First-principles data

## diamond (C), Al–B complex (Al(C)–B(C)), charge +1, spin 1/2, about Cs symmetry, nucleus: C with 4 C at 1.50 to 1.55 Å, 1.5 Å from the atom with the most spin
PBEsol on HSE06 geometries results
remark: probably depends on the cell's size
carbon-13 contact hyperfine coupling: -4.59 MHz
dipolar ¹³C hyperfine coupling constant T (A∥ = a_iso + 2T): 2.05 MHz
Voronoi spin population of the atom: 0.012 electrons

## 3C-SiC in No. 216, Cu-on-Si substitution (Cu(Si)), 3C polytype, charge -2, spin 1/2, about C1 symmetry, nucleus: C with 3 Si at 1.81 to 1.83 Å and 1 Cu at 2.02 Å, 2.02 Å from the atom with the most spin
r2SCAN on HSE06 geometries results
remark: in a test radical the isotropic part was over 25% off the all-electron value
carbon-13 contact hyperfine coupling: 29.1 MHz
dipolar ¹³C hyperfine coupling constant T (A∥ = a_iso + 2T): 12.2 MHz